We ran HSE06 hybrid DFT on an added F atom (bonded to 2 Al at 1.83 to 1.98 Å with an angle of 134°; 0.1 Å into the amorphous Al2O3 from the interface) at an O vacancy with added 2 F (charge 0; 0.5 Å into the amorphous Al2O3 from the interface) in a stack of non-crystalline Al<sub>2</sub>O<sub>3</sub> layer over a non-crystalline InGaZnO<sub>4</sub> underlayer (remark: one small model of the interface; includes a wider rearrangement of the stack; atoms move off their sites) and found that its IAO partial charge on F in the ground state is -0.52 e.
We ran HSE06 hybrid DFT on an added F atom (bonded to 2 Si at 1.67 to 2.02 Å with an angle of 134°; 1.9 Å into the amorphous SiO2 from the interface) at an O vacancy with added F (charge +1; 1.8 Å into the amorphous SiO2 from the interface) in a stack of film of SiO<sub>2</sub> on (001) Si<sub>0.75</sub>Ge<sub>0.25</sub> fully strained to Si (remark: one small model of the interface; the alloy is an ordered stand-in) and found that its IAO partial charge on F in the ground state is -0.48 e.